At the r²SCAN+rVV10 level, a surface Hf atom (bonded to 6 O, and to Cl of the adsorbate; 1.4 Å below the adsorbate-free surface's top heavy atom; one of 3 alike) beside the adsorbed product of the step HfCl4 → HfCl3* + Cl* on bare monoclinic HfO2(-111) (coverage 0.76 per nm²) (remark: the product may have lower forms) shows a shortest bond length Hf-O of 2.08 Å, a longest bond length Hf-O of 2.15 Å and a bond length Hf-Cl (to the adsorbate) of 2.77 Å.